Computed values

Q: What does ωB97X-D3(BJ) give for the gas-phase ligand exchange Si(CH2CH3)2(CH3)2 + Zn(C2H5)2 → Si(CH2CH3)3(CH3) + Zn(C2H5)(CH3)?
A: The Si-C distance (new bond in the first product) is 1.88 Å, the Si-C Mayer bond order (new bond in the first product) is 1.08, the Hirshfeld charge on the Si in the first product is 0.37 e, the Zn-C distance (new bond in the second product) is 1.94 Å, the Zn-C Mayer bond order (new bond in the second product) is 1.01 and the Hirshfeld charge on the Zn in the second product is 0.48 e.

Task: estimate the PBE0-D3(BJ)//ωB97X-D3(BJ) result for the gas-phase ligand exchange Ni(CH2CHCH2)Cp + Al(C2H5)3 → Ni(C2H5)Cp + Al(CH2CHCH2)(C2H5)2 (remark: not checked against measurements; spin-contaminated).
Answer: transition-state enthalpy at 298 K (relative to the separated reactants, singlet path, step 2 of 2) 73.8 kJ/mol